α-NiAs2, r²SCAN geometry, a < b < c setting / r2SCAN + SOC + Boltzmann transport with a constant relaxation time (remark: the same calculation in r2SCAN missed its lab check on Hall coefficients for a constant mean free path; a component's sign depends on the scattering that is assumed) / ordinary weak-field Hall coefficient at 295 K (negative if electron-like) (field along a) -16.9 ×10⁻¹⁰ m³/C / ordinary weak-field Hall coefficient at 295 K (negative if electron-like) (field along b) -5.22 ×10⁻¹⁰ m³/C / ordinary weak-field Hall coefficient at 295 K (negative if electron-like) (field along c) -2.99 ×10⁻¹⁰ m³/C / ordinary weak-field Hall coefficient at 295 K (negative if electron-like) (averaged over directions) -8.35 ×10⁻¹⁰ m³/C
CaNi4Sn2 (I4/mcm, #140), cell and coordinates from the r²SCAN meta-GGA / PBEsol + Boltzmann transport with a constant mean free path (remark: the same calculation in r2SCAN missed its lab check; so anisotropic that a polycrystal's value can lie far from the mean) / ordinary weak-field Hall coefficient at 295 K (negative if electron-like) (field along a) -2.00 ×10⁻¹⁰ m³/C / ordinary weak-field Hall coefficient at 295 K (negative if electron-like) (field along c) -3.34 ×10⁻¹⁰ m³/C / ordinary weak-field Hall coefficient at 295 K (negative if electron-like) (averaged over directions) -2.45 ×10⁻¹⁰ m³/C
Cs3Cu8Se6 (C2/m), r2SCAN structure, axes b < c < a / LAK + Boltzmann transport with a constant relaxation time (remark: the same calculation in r2SCAN missed its lab check on Hall coefficients for a constant mean free path; the mean Hall coefficient's sign depends on the scattering that is assumed; so anisotropic that a polycrystal's value can lie far from the mean; numerically unsure, as it hardly conducts in one direction) / ordinary weak-field Hall coefficient at 295 K (negative if electron-like) (averaged over directions) -3.05 ×10⁻¹⁰ m³/C
B2 YAu (Pm-3m) / RPBE + Boltzmann transport with electron-phonon scattering (remark: the same calculation in r2SCAN missed its lab check on Hall coefficients for a constant mean free path) / ordinary weak-field Hall coefficient at 295 K (negative if electron-like) 0.813 ×10⁻¹⁰ m³/C / phonon-limited Hall mobility at 295 K 3.6 cm²/(V s)
NaTl (P63/mmc, #194), cell and coordinates from the r²SCAN meta-GGA / r2SCAN + SOC + Boltzmann transport with a constant relaxation time (remark: the same calculation in r2SCAN missed its lab check on Hall coefficients for a constant mean free path; its Fermi surface is small, so slight doping could change this greatly; so anisotropic that a polycrystal's value can lie far from the mean) / ordinary weak-field Hall coefficient at 295 K (negative if electron-like) (field along a) -302 ×10⁻¹⁰ m³/C / ordinary weak-field Hall coefficient at 295 K (negative if electron-like) (field along c) -351 ×10⁻¹⁰ m³/C / ordinary weak-field Hall coefficient at 295 K (negative if electron-like) (averaged over directions) -319 ×10⁻¹⁰ m³/C
CaIr3Si7 (R-3c, #167), cell and coordinates from the r²SCAN meta-GGA / HSE06 + Boltzmann transport with a constant relaxation time (remark: the same calculation in r2SCAN missed its lab check on Hall coefficients for a constant mean free path) / ordinary weak-field Hall coefficient at 295 K (negative if electron-like) (field along a) 5.37 ×10⁻¹⁰ m³/C / ordinary weak-field Hall coefficient at 295 K (negative if electron-like) (field along c) 8.24 ×10⁻¹⁰ m³/C / ordinary weak-field Hall coefficient at 295 K (negative if electron-like) (averaged over directions) 6.33 ×10⁻¹⁰ m³/C
inverse perovskite La3InN, cell and coordinates from the r²SCAN meta-GGA / LAK + Boltzmann transport with a constant mean free path (remark: the same calculation in r2SCAN missed its lab check; without dispersion, so weakly bound layers or chains may lie too far apart) / ordinary weak-field Hall coefficient at 295 K (negative if electron-like) -4.92 ×10⁻¹⁰ m³/C
Li2Ca2Ta3O10 (I4/mmm), r2SCAN structure / r2SCAN + SOC + Boltzmann transport with a constant mean free path (remark: the same calculation in r2SCAN missed its lab check; so anisotropic that a polycrystal's value can lie far from the mean; numerically unsure, as it hardly conducts in one direction) / ordinary weak-field Hall coefficient at 295 K (negative if electron-like) (field along a) -25.0 ×10⁻¹⁰ m³/C / ordinary weak-field Hall coefficient at 295 K (negative if electron-like) (field along c) -13.7 ×10⁻¹⁰ m³/C / ordinary weak-field Hall coefficient at 295 K (negative if electron-like) (averaged over directions) -21.2 ×10⁻¹⁰ m³/C
LaNi2Al3 (Cmcm, #63), r²SCAN geometry, cell setting with c < b < a / LAK + Boltzmann transport with a constant mean free path (remark: the same calculation in r2SCAN missed its lab check; the mean Hall coefficient's sign depends on the scattering that is assumed) / ordinary weak-field Hall coefficient at 295 K (negative if electron-like) (field along a) 4.49 ×10⁻¹⁰ m³/C / ordinary weak-field Hall coefficient at 295 K (negative if electron-like) (field along b) 1.62 ×10⁻¹⁰ m³/C / ordinary weak-field Hall coefficient at 295 K (negative if electron-like) (field along c) -7.96 ×10⁻¹⁰ m³/C / ordinary weak-field Hall coefficient at 295 K (negative if electron-like) (averaged over directions) -0.618 ×10⁻¹⁰ m³/C
CsCl-type AgZn, cell and coordinates from the r²SCAN meta-GGA / r2SCAN + Boltzmann transport with a constant mean free path (remark: this method missed its lab check; the mean Hall coefficient's sign depends on the scattering that is assumed) / ordinary weak-field Hall coefficient at 295 K (negative if electron-like) 0.490 ×10⁻¹⁰ m³/C
Li2IrGa (F-43m, #216), cell and coordinates from the r²SCAN meta-GGA / PBEsol + Boltzmann transport with a constant mean free path (remark: the same calculation in r2SCAN missed its lab check; the mean Hall coefficient's sign depends on the scattering that is assumed) / ordinary weak-field Hall coefficient at 295 K (negative if electron-like) -0.459 ×10⁻¹⁰ m³/C
BaSn (Cmcm), axes c < a < b / r2SCAN + Boltzmann transport with electron-phonon scattering (remark: this method missed its lab check on Hall coefficients for a constant mean free path; so anisotropic that a polycrystal's value can lie far from the mean; the functionals disagree on the Hall coefficient's sign) / ordinary weak-field Hall coefficient at 295 K (negative if electron-like) (field along a) -1.69 ×10⁻¹⁰ m³/C / ordinary weak-field Hall coefficient at 295 K (negative if electron-like) (field along b) 84.0 ×10⁻¹⁰ m³/C / ordinary weak-field Hall coefficient at 295 K (negative if electron-like) (field along c) -14.2 ×10⁻¹⁰ m³/C / ordinary weak-field Hall coefficient at 295 K (negative if electron-like) (averaged over directions) 22.7 ×10⁻¹⁰ m³/C / phonon-limited Hall mobility at 295 K (from the means over directions) 34 cm²/(V s)
LaNiSi2 (Cmcm, #63), after r2SCAN structural relaxation, unit cell with c < a < b / PBEsol + Boltzmann transport with a constant relaxation time (remark: the same calculation in r2SCAN missed its lab check on Hall coefficients for a constant mean free path; so anisotropic that a polycrystal's value can lie far from the mean) / ordinary weak-field Hall coefficient at 295 K (negative if electron-like) (field along a) 2.98 ×10⁻¹⁰ m³/C / ordinary weak-field Hall coefficient at 295 K (negative if electron-like) (field along b) 0.056 ×10⁻¹⁰ m³/C / ordinary weak-field Hall coefficient at 295 K (negative if electron-like) (field along c) 3.31 ×10⁻¹⁰ m³/C / ordinary weak-field Hall coefficient at 295 K (negative if electron-like) (averaged over directions) 2.12 ×10⁻¹⁰ m³/C
CaHgPb (P63/mmc, #194), cell and coordinates from the r²SCAN meta-GGA / HSE06 + Boltzmann transport with a constant relaxation time (remark: the same calculation in r2SCAN missed its lab check on Hall coefficients for a constant mean free path) / ordinary weak-field Hall coefficient at 295 K (negative if electron-like) (field along a) -4.62 ×10⁻¹⁰ m³/C / ordinary weak-field Hall coefficient at 295 K (negative if electron-like) (field along c) -6.50 ×10⁻¹⁰ m³/C / ordinary weak-field Hall coefficient at 295 K (negative if electron-like) (averaged over directions) -5.25 ×10⁻¹⁰ m³/C
YPtAl (Pnma, #62), structure optimized with r2SCAN, axes chosen so that c > a > b / r2SCAN + SOC + Boltzmann transport with a constant relaxation time (remark: the same calculation in r2SCAN missed its lab check on Hall coefficients for a constant mean free path; the mean Hall coefficient's sign depends on the scattering that is assumed) / ordinary weak-field Hall coefficient at 295 K (negative if electron-like) (field along a) 4.38 ×10⁻¹⁰ m³/C / ordinary weak-field Hall coefficient at 295 K (negative if electron-like) (field along b) -0.515 ×10⁻¹⁰ m³/C / ordinary weak-field Hall coefficient at 295 K (negative if electron-like) (field along c) 4.55 ×10⁻¹⁰ m³/C / ordinary weak-field Hall coefficient at 295 K (negative if electron-like) (averaged over directions) 2.80 ×10⁻¹⁰ m³/C
Hg3NbF6 (P-31m, #162), cell and coordinates from the r²SCAN meta-GGA / HSE06 + Boltzmann transport with a constant relaxation time (remark: the same calculation in r2SCAN missed its lab check on Hall coefficients for a constant mean free path; without dispersion, so weakly bound layers or chains may lie too far apart; the mean Hall coefficient's sign depends on the scattering that is assumed; may not be converged; so anisotropic that a polycrystal's value can lie far from the mean; numerically unsure, as it hardly conducts in one direction) / ordinary weak-field Hall coefficient at 295 K (negative if electron-like) (field along a) 7.12 ×10⁻¹⁰ m³/C / ordinary weak-field Hall coefficient at 295 K (negative if electron-like) (field along c) -2.08 ×10⁻¹⁰ m³/C / ordinary weak-field Hall coefficient at 295 K (negative if electron-like) (averaged over directions) 4.05 ×10⁻¹⁰ m³/C